DFT results

[PBEsol] monoclinic GaAlO₃ (C2/m, no. 12), (001) facet, t_film = 11.1 Å: VBM depth below vacuum = 6.7 eV
[r²SCAN+D3(BJ)-ATM+SOC] Pt₂GeSi (P2₁, no. 4), (001) facet, t_film = 16.3 Å (remark: doubtful: it includes the strain energy of another functional's geometry): E_surf = 1.0 J/m2